First-principles data

| compound | case | functional | remark | energy relative to the polar Pca21 phase [meV per formula unit] |
|---|---|---|---|---|
| tetragonal P42/nmc ZrO₂ with Zn and W substituting 6.25% and 6.25% of the cations, respectively | fully relaxed Zr₂₈Zn₂W₂O₆₄ supercell, one special quasi-random structure | r²SCAN | the same calculation in r2SCAN+rVV10 missed its lab check | 4.5 |
| HfO₂ in the centrosymmetric orthorhombic Pbcn structure with yttrium substituting for 6.25% of the cations and hydrogen for 3.12% of the anions | fully relaxed Hf₃₀Y₂O₆₂H₂ supercell, one special quasi-random structure | r²SCAN | not checked against measurements | 40.9 |
| Pbcn-phase HfO₂ with Sc and Mo substituting 6.25% and 3.12% of the cations, respectively | fully relaxed Hf₂₉Sc₂MoO₆₄ supercell, one special quasi-random structure | GGA-PBEsol | not checked against measurements | 51.6 |
| Eu-doped tetragonal (P42/nmc) HfO₂ with Eu on 18.8% of cation sites and compensating vacancies on 4.69% of O sites | fully relaxed Hf₂₆Eu₆O₆₁ supercell, one special quasi-random structure | r2SCAN+rVV10 | this method missed its lab check; the polar phase is strongly distorted; a more distorted form of the stress-free polar phase is lower; the tetragonal cell is distorted, and is tetragonal only on average; nearer to cubic than to tetragonal | -100.9 |
| magnesium and tungsten co-doped HfO₂, antipolar orthorhombic phase (Pbca), at 6.25% and 6.25% of cation sites, respectively | fully relaxed Hf₂₈Mg₂W₂O₆₄ supercell, one special quasi-random structure | r²SCAN | not checked against measurements | -8.4 |
| antipolar orthorhombic (Pbca) ZrO2 with Ca on 3.12% of the cation sites and W on 3.12% of the cation sites | stress-free, one quasi-random Zr30CaWO64 cell | r2SCAN+rVV10 | not checked against measurements | -14.8 |
| tetragonal P42/nmc ZrO₂ with Y and V substituting 6.25% and 6.25% of the cations, respectively | fully relaxed Zr₂₈Y₂V₂O₆₄ supercell, one special quasi-random structure | HSE06 on r2SCAN+rVV10 geometries | the same calculation in r2SCAN+rVV10 missed its lab check | -33.5 |
| La-doped t-Hf₀.₅Zr₀.₅O₂ (P42/nmc) with 6.25% cation substitution, 1.56% charge-compensating and 3.12% uncompensated O vacancies per O site | fully relaxed Hf₁₅Zr₁₅La₂O₆₁ supercell, one special quasi-random structure | r²SCAN | the same calculation in r2SCAN+rVV10 missed its lab check; the tetragonal cell is distorted, and is tetragonal only on average | 14.5 |
| antipolar orthorhombic (Pbca) Hf0.5Zr0.5O2 with Se on 3.12% of the anion sites | fully relaxed Hf₁₆Zr₁₆O₆₂Se₂ supercell, one special quasi-random structure | DFT-LDA | not checked against measurements | -18.8 |
| antipolar Pbca phase of Hf₀.₅Zr₀.₅O₂ with 6.25% of the cations replaced by La, another 3.12% by Ce and 1.56% of the O atoms removed for charge compensation | fully relaxed Zr₁₅Hf₁₄La₂CeO₆₃ supercell, one special quasi-random structure | r2SCAN+rVV10 | not checked against measurements | -7.1 |
| tetragonal (P42/nmc) ZrO2 with Zn on 3.12% of the cation sites and Mo on 3.12% of the cation sites | stress-free, one quasi-random Zr30ZnMoO64 cell | DFT-LDA | the same calculation in r2SCAN+rVV10 missed its lab check | -4.1 |
| Pbcn-phase Hf₀.₅Zr₀.₅O₂ with Zn and W substituting 6.25% and 6.25% of the cations, respectively | fully relaxed Hf₁₄Zr₁₄Zn₂W₂O₆₄ supercell, one special quasi-random structure | r2SCAN+rVV10 | not checked against measurements | 58.3 |
| monoclinic P21/c ZrO₂ co-doped with Sc (12.5%) and Mo (6.25%) on the cation sublattice | fully relaxed Zr₂₆Sc₄Mo₂O₆₄ supercell, one special quasi-random structure | DFT-LDA | not checked against measurements | -46.6 |
| HfO₂ in the centrosymmetric orthorhombic Pbcn structure with lanthanum substituting for 3.12% of the cations and hydrogen for 1.56% of the anions | fully relaxed Hf₃₁LaO₆₃H supercell, one special quasi-random structure | DFT-LDA | not checked against measurements | 122.4 |
| Sr-doped t-Hf₀.₅Zr₀.₅O₂ (P42/nmc) with 3.12% cation substitution, 1.56% charge-compensating and 1.56% uncompensated O vacancies per O site | fully relaxed Zr₁₆Hf₁₅SrO₆₂ supercell, one special quasi-random structure | r²SCAN | the same calculation in r2SCAN+rVV10 missed its lab check; the tetragonal cell is distorted, and is tetragonal only on average | 24.2 |
| centrosymmetric orthorhombic Pbcn HfO₂ with Mg on 3.12% of the cation sites, O vacancies compensating the dopants on 1.56% of the O sites and uncompensated O vacancies on 1.56% of the O sites | fully relaxed Hf₃₁MgO₆₂ supercell, one special quasi-random structure | r²SCAN | not checked against measurements | 45.4 |
| tetragonal P42/nmc HfO₂ with Sr and Mo substituting 3.12% and 3.12% of the cations, respectively | fully relaxed Hf₃₀SrMoO₆₄ supercell, one special quasi-random structure | GGA-PBEsol | the same calculation in r2SCAN+rVV10 missed its lab check; the tetragonal cell is distorted, and is tetragonal only on average | 37.0 |
| Pbcn-phase HfO₂ with Sc and W substituting 12.5% and 6.25% of the cations, respectively | fully relaxed Hf₂₆Sc₄W₂O₆₄ supercell, one special quasi-random structure | DFT-LDA | not checked against measurements | 89.8 |
| non-polar orthorhombic (Pbcn) HfO2 with N on 3.12% of the anion sites and F on 3.12% of the anion sites | stress-free, Hf32O60N2F2 cell | HSE06 on r2SCAN+rVV10 geometries | not checked against measurements | 22.1 |
| antipolar orthorhombic (Pbca) HfO2 with Ca on 3.12% of the cation sites and Nb on 6.25% of the cation sites | stress-free, one quasi-random Hf29Nb2CaO64 cell | DFT-LDA | not checked against measurements | -18.7 |